1. Al₅P₃Sb₂ (#160): HSE06 heat of formation -0.5 eV atom⁻¹